First-principles data

Q: What does r²SCAN give for Cu5AuAg2In6Sn2 (space group Fmm2)?
A: The ΔE_mix vs. Pmm2 Au3AgIn3Sn and Pmm2 Cu3AgIn3Sn is 10.15 meV/atom.

Task: estimate the r²SCAN result for CuAu5Ag2In6Sn2 (space group Fmm2).
Answer: ΔE_mix vs. Pmm2 Au3AgIn3Sn and Pmm2 Cu3AgIn3Sn 10.91 meV/atom